## baddeleyite-type HfO$_2$, pair made of a lanthanum-for-hafnium substitution and a carbon-for-oxygen substitution, O site with Hf coordination number 3 and average bond distance 2.08 Å, supercell moment 1 μB for charge +2, 2 μB for charge +1, metastable atomic arrangement for charge +2
HISS results
remark: it has rearranged away from the named sites; one charge is never the lowest (negative U); the host also self-traps holes; such values missed their lab check
classical (Franck-Condon) emission energy for radiative hole capture at charge +1: 1.34 eV
optical ionization energy (vertical) for hole detrapping from charge +2: 4.41 eV